First-principles data

1. Al6Ru2Ni3 [Immm], (011) slab, ISPIN = 1: LDA work function Φ 4.20 eV
2. Rh2HfSn [I4/mmm], (100) surface: r2SCAN work function Φ 4.18 eV
3. Ir9La4B2 [P-3m1], (0001) slab: r2SCAN+rVV10 work function Φ 2.92 eV
4. Ga2Zr [P63/mmc], (21-30) slab: r2SCAN work function Φ 4.01 eV
5. Co9NdSi4 [I4/mcm], (110) slab: r2SCAN work function Φ 3.78 eV
6. TbNiIrAs2 [P4/nmm], (103) surface, no spin: r2SCAN work function Φ 4.28 eV
7. WV2 [P-3m1], (02-21) slab: r2SCAN work function Φ 4.24 eV
8. IrW [Pnma], (102) slab: r2SCAN work function Φ 4.77 eV
9. Ti5ScN4 [Pmmm], (130) slab: r2SCAN work function Φ 3.15 eV
10. Nb10O23 [C2/m], (110) slab: r2SCAN work function Φ 3.99 eV
11. Ti8C2N5 [P41212], (001) slab: r2SCAN work function Φ 3.11 eV
12. Hf [P6/mmm], (20-21) slab: r2SCAN work function Φ 3.29 eV; vs expt.: Hf (P63/mmc): work function 3.9 eV (commercially pure, 0.2-3% Zr)
13. Ga7NiLa [Cmcm], (100) slab, ISPIN = 1: r2SCAN work function Φ 4.11 eV
14. C49 HfSi2 [Cmcm], (021) surface: r2SCAN work function Φ 4.82 eV; vs expt.: HfSi2 (Cmcm): work function 4.51 eV (298 K)
15. CaRh3Ga2 [P6/mmm], (11-20) surface: r2SCAN work function Φ 3.90 eV
16. CeLaN3 [Cmcm], (100) slab: r2SCAN work function Φ 1.97 eV
17. ZnNi2Li3As3 [Amm2], (100) slab, ISPIN = 1: r2SCAN+rVV10 work function Φ 3.41 eV
18. ZnZrGe [Pnma], (210) slab: r2SCAN work function Φ 4.23 eV
19. SnIr2Te [P-6m2], (11-20) slab: r2SCAN work function Φ 4.65 eV
20. RuNb3 [Fm-3m], (111) slab: r2SCAN work function Φ 3.56 eV
21. PdW2Ta [P42/mmc], (212) slab: r2SCAN work function Φ 4.28 eV
22. AuB6N4 [P-3], (0001) slab: r2SCAN work function Φ 4.41 eV
23. Ca3NTe [Pm-3m], (211) surface: r2SCAN work function Φ 2.41 eV
24. Pt8Ge [I4/mmm], (301) slab: r2SCAN work function Φ 5.55 eV